r2SCAN run on barium samarium magnesium nitride (Ba2SmMgN3) (space group Pc) finished: density ρ = 5.86 g cm⁻³, formation energy ΔEcp relative to the most competing phases = 99 meV/atom
r2SCAN run on Mn-Pd compound Mn24Pd5 (space group C2) finished: density ρ = 7.38 g cm⁻³, formation energy ΔEcp relative to the most competing phases = 88 meV/atom, cohesive energy Ec = 3.48 eV atom⁻¹, density of states at the Fermi level = 0.54 per eV per atom
PBEsol run on potassium copper iron sulfide (K2Cu4Fe2S5) (space group I4/mmm) finished: density ρ = 4.67 g cm⁻³, formation energy ΔEcp relative to the most competing phases = 26 meV/atom, density of states at the Fermi level = 0.28 per eV per atom
r2SCAN run on CaNF (space group C2) finished: density ρ = 3.06 g cm⁻³, formation energy ΔEcp relative to the most competing phases = 16 meV/atom, cohesive energy Ec = 5.01 eV atom⁻¹, density of states at the Fermi level = 0.08 per eV per atom
r2SCAN+U run on Cu8Cr4Ge7O24 (space group P2/m) finished: density ρ = 5.97 g cm⁻³, formation energy ΔEcp relative to the most competing phases = 72 meV/atom
r2SCAN+rVV10 run on lanthanum scandium sulfide (La3ScS6) (space group Pmc2_1), ISPIN = 1 finished: density ρ = 4.68 g cm⁻³, cohesive energy Ec = 5.99 eV atom⁻¹
r2SCAN run on magnesium mercury oxide (Mg3HgO4) (space group Pmn2_1) finished: density ρ = 5.36 g cm⁻³, formation energy ΔEcp relative to the most competing phases = 128 meV/atom, cohesive energy Ec = 4.32 eV atom⁻¹
r2SCAN+rVV10 run on platinum scandium sulfide (PtSc2S4) (space group P-1) finished: density ρ = 4.85 g cm⁻³, formation energy ΔEcp relative to the most competing phases = 68 meV/atom, cohesive energy Ec = 5.50 eV atom⁻¹
r2SCAN+rVV10 run on titanium tantalum oxide (TiTa2O7) (space group Pnna) finished: density ρ = 7.62 g cm⁻³, formation energy ΔEcp relative to the most competing phases = 31 meV/atom, cohesive energy Ec = 7.33 eV atom⁻¹
r2SCAN+rVV10 run on Zr2As2Te (space group P2/m), ISPIN = 1 finished: density ρ = 6.19 g cm⁻³, cohesive energy Ec = 5.19 eV atom⁻¹, density of states at the Fermi level = 0.243 per eV per atom
r2SCAN+rVV10 run on tin selenide (SnSe3) (space group C2) finished: density ρ = 5.18 g cm⁻³, formation energy ΔEcp relative to the most competing phases = 17 meV/atom, cohesive energy Ec = 3.21 eV atom⁻¹
r2SCAN+rVV10 run on indium gallium antimonide (InGaSb4) (space group C2/m) finished: density ρ = 6.00 g cm⁻³, formation energy ΔEcp relative to the most competing phases = 37 meV/atom, cohesive energy Ec = 2.91 eV atom⁻¹, density of states at the Fermi level = 0.10 per eV per atom
r2SCAN run on cobalt aluminum germanide (Co2AlGe) (space group P-6m2) finished: density ρ = 7.29 g cm⁻³, formation energy ΔEcp relative to the most competing phases = 238 meV/atom, cohesive energy Ec = 4.31 eV atom⁻¹, density of states at the Fermi level = 0.37 per eV per atom
r2SCAN run on CaBi2SiO6 (space group P2_1/c) finished: density ρ = 6.69 g cm⁻³, formation energy ΔEcp relative to the most competing phases = 10 meV/atom, cohesive energy Ec = 5.11 eV atom⁻¹
r2SCAN run on Ca2AlVO6 (space group P21/c) finished: density ρ = 4.12 g cm⁻³, formation energy ΔEcp relative to the most competing phases = 45 meV/atom, cohesive energy Ec = 6.06 eV atom⁻¹
r2SCAN run on tantalum boride (Ta7B2) (space group I-4m2) finished: density ρ = 15.79 g cm⁻³, formation energy ΔEcp relative to the most competing phases = 27 meV/atom, cohesive energy Ec = 7.95 eV atom⁻¹, density of states at the Fermi level = 0.73 per eV per atom
r2SCAN run on strontium gallium antimonide (Sr3GaSb3) (space group Cmce), ISPIN = 1 finished: density ρ = 4.82 g cm⁻³, cohesive energy Ec = 3.33 eV atom⁻¹; vs expt.: Sr3GaSb3 (monoclinic, P21/c): density 4.92 g/cm³ (from X-ray cell)
r2SCAN run on Mn-Fe-Co-Pt compound MnFe2CoPt4 (space group P4/mmm) finished: density ρ = 14.89 g cm⁻³, formation energy ΔEcp relative to the most competing phases = 36 meV/atom, cohesive energy Ec = 5.39 eV atom⁻¹, density of states at the Fermi level = 0.46 per eV per atom
r2SCAN run on NdMnSbO (space group P4/nmm) finished: density ρ = 6.68 g cm⁻³, formation energy ΔEcp relative to the most competing phases = -85 meV/atom
r2SCAN run on Fe-Be compound FeBe3 (space group Pm-3m) finished: density ρ = 4.03 g cm⁻³, formation energy ΔEcp relative to the most competing phases = 12 meV/atom, cohesive energy Ec = 4.18 eV atom⁻¹, density of states at the Fermi level = 0.19 per eV per atom
r2SCAN run on V-Cu compound V3Cu2 (space group I4/mmm) finished: density ρ = 7.28 g cm⁻³, cohesive energy Ec = 4.36 eV atom⁻¹, density of states at the Fermi level = 0.626 per eV per atom
r2SCAN run on Ba2LuO3(O2) (space group C2/m) finished: density ρ = 6.73 g cm⁻³, formation energy ΔEcp relative to the most competing phases = 86 meV/atom, cohesive energy Ec = 5.48 eV atom⁻¹, density of states at the Fermi level = 0.31 per eV per atom
r2SCAN+rVV10 run on bismuth scandium tin oxide (BiScSnO5) (space group Cc) finished: density ρ = 7.13 g cm⁻³, formation energy ΔEcp relative to the most competing phases = 80 meV/atom, cohesive energy Ec = 5.38 eV atom⁻¹
r2SCAN+rVV10 run on copper manganese hafnium sulfide (Cu2MnHfS4) (space group Pc) finished: density ρ = 5.63 g cm⁻³, cohesive energy Ec = 4.87 eV atom⁻¹